Calculated properties

initially bare Ge(100), with buckled dimers (p(2×2)), after adsorbing 4.7 F per nm² (1.28 nm² cell) was studied in r2SCAN+rVV10 (remark: from a provisional projection), where its mean ICOHP per F-Ge bond, added F with 1 Ge neighbors equals -7.00 eV and its average F–Ge ICOBI of added F atoms coordinated to 1 Ge equals 0.69.